optB88-vdW//r2SCAN+rVV10 gives the reaction aniline → aniline* (which only swaps a proton with the surface) on a-TiO2 with a surface OH coverage of 4.1 per nm² (1.46 nm² periodic slab model) (remark: r2SCAN+rVV10 missed its lab check on barriers; one patch of a glass that a learned potential made; the saddle may be that of another motion; the step only swaps a proton, and leaves the molecule whole) a barrier height measured from the adsorbed state of 1.22 eV and a ΔE‡ relative to the separated reactants of -0.14 eV. r2SCAN+rVV10//rev-vdW-DF2 gives surface decomposition of CNH2* to CNH* + H* on the Si termination of tetragonal-phase MoSi2(112) (remark: not checked against measurements) a reaction energy at infinite separation of the adsorbed species of -0.21 eV.